Crystal; Symmetry; Functional; Remark; Result
Pd2Mg2Sr; I4/mmm, #139; r²SCAN; -; "average Bader volume of Sr 19.9 Å3; average Bader volume of Mg 7.7 Å3; average Bader volume of Pd 37.6 Å3"
SnNi5Nd; P63/mmc, #194; r²SCAN; 4f levels left out; Fermi-level density of states g(E_F) in the presence of SOC 0.68 per eV per atom
KCdMnBr5; C2/c; r2SCAN+U+rVV10; -; E(VB) − E(VB−1) in the spin channel of the valence-band maximum 0.00 eV
CuCeBaS4; P21/m, #11; r²SCAN; -; V/N 23.0 Å3/atom